Simulation summary

clausthalite (PbSe), relaxed from R3m / DFT-LDA / calculated band gap: 0.2 eV; vs experimental value: band gap 0.26 eV (NaCl type, at L)